First-principles data

compound & symmetry & case & theory & remark & shortest distance from H to the nearest H [Å] & shortest distance from H to the nearest Sc [Å] & shortest distance from H to the nearest Al [Å] & shortest distance from Sc to the nearest Sc [Å] & shortest distance from Sc to the nearest Al [Å] & shortest distance from Al to the nearest Al [Å] \\
\hline
scandium trialuminide (Al3Sc) & No. 221 & randomly distributed H interstitials, concentration of 5.8 per 100 lattice sites, initially placed at the site identified by a DFT search & PBEsol & the interstitials may not be on their most stable site & 2.46 & 2.02 & 1.81 & 3.95 & 2.73 & 2.76 \\